First-principles data

GGA-PBEsol run on Ti3Ge2 [P4/mbm] finished: bulk modulus B_0 = 144 GPa
r2SCAN+rVV10, against HSE06's band edges run on ReTe2 (rhenium ditelluride) [P-1], iron interstitial defect finished: defect donor level below the conduction band edge = 0.44 eV, depth of the deepest CTL from the closest band edge = 0.43 eV
r²SCAN run on LuOs3B2 [P6/mmm] finished: shear modulus of elasticity = 136 GPa, modulus of elasticity in tension = 350 GPa
r2SCAN+rVV10 run on In4PbBi3(3 0 1) surface [I4/mcm] finished: E_surf = 0.5 J m⁻²
r2SCAN+rVV10 run on Cd2Te3O9 [P21/c] finished: density ρ = 6.62 g/cc, energy relative to the most stable decomposition products = 0 meV per atom, cohesive energy per atom = 3.81 eV per atom
r²SCAN run on Hf3Co8Cu [R3m] finished: root-mean-square Fermi speed ⟨v_F²⟩^(1/2) = 2.05 10⁵ m/s, ħω_p,a = 2.82 eV, unscreened plasma frequency along b = 2.82 eV, ω_p,c = 2.82 eV
r²SCAN run on Hf4C3P [R-3m] finished: average volume per atom = 14 Å³ per atom
r²SCAN run on CaZrO3 (calcium zirconium oxide) [R3c], (02-21) face finished: E_surf = 1.6 J m⁻²
r²SCAN run on Nb5SiB2(0 0 1) surface [I4/mcm] finished: vacuum work function = 4.5 eV
r²SCAN run on La3PI3(3 1 0) surface [I4132] finished: E_surf = 0.4 J m⁻²
r2SCAN+rVV10 run on Ga3O3(AsO4) [R3m] finished: magnetic moment per atom = 0.0 μB/atom
r2SCAN+rVV10 run on Hf4Bi3Te [P4mm] finished: formation energy per atom = -0.4 eV per atom
RPBE run on PdTe4(0 1 0) surface [Pmna] finished: E_ads(O) from RPBE = 1.876 eV, E_ads of OOH (RPBE) = 4.35 eV, ΔE_O* − ΔE_OOH* from RPBE = -2.47 eV
r²SCAN run on beta-Ca3Al2N4 finished: density ρ = 3.21 g/cc, energy relative to the most stable decomposition products = -10 meV per atom, cohesive energy per atom = 4.96 eV per atom [experiment: Ca3Al2N4 (monoclinic, first polymorph): density = 3.097 g/cm³ (single crystal, calculated from X-ray cell)]
HSE run on BiAsTe3 [P21/m] finished: calculated band-gap energy = 0.9 eV
r2SCAN+rVV10 run on LiMoS2 [P-1] finished: density ρ = 4.55 g/cc, energy relative to the most stable decomposition products = 3 meV per atom, cohesive energy per atom = 4.60 eV per atom